With r²SCAN, we obtain for calcium-site magnesium in Tl$_2$CaO$_4$ in Cmcm (1/6 substitution) an energy of substitution of 1.86 eV. With rev-vdW-DF2, we obtain for ordered Al$_3$Te$_{3.5}$Se$_{0.5}$ in Pm an average distance from Se to its 3 nearest neighbors of 2.691 Å and an average distance from Te to its 3 nearest neighbors of 2.756 Å. Calculations on a NbRbS$_3$(010) slab in Cmc2$_1$ (film 18.2 angstroms in thickness) with HSE06 yield a conduction band minimum below the vacuum level of 4.59 eV. Calculations on ordered AgInSe$_{0.5}$Te$_{1.5}$ in C2 with MS0 (remark: doubtful: the gap is so narrow that the bands may be inverted) yield an electron effective mass m* of 0.03 m₀. With r2SCAN+D3(BJ), we obtain for a neutral tin monovacancy (next to 4 S and 2 Se) in Sn$_3$HfS$_7$Se in Cm (simulation box of 24 atoms) a theoretical highest occupied to lowest unoccupied eigenvalue gap of 0.090 eV. Calculations on L12 Ni$_3$Si with PBEsol+DMFT yield a maximum long-time d-shell magnetic moment in the paramagnetic phase of 0.073 μB and a largest equal-time local magnetic moment of any d shell of 1.002 μB. Calculations on Pd$_8$V$_3$Ti in C2/m with SevenNet-0 (machine-learned potential) yield a transverse sound velocity v$_t$ of the polycrystalline aggregate of 1.948 km/s and a Debye temperature from elastic constants of 266.7 K. With vdW-DF2, we obtain for a freestanding sheet of ScI$_3$ in R$\bar{3}$ (1-layer slab) (remark: doubtful: it includes the strain energy of another functional's geometry) an E$_{form}$ of -1.51 eV per atom.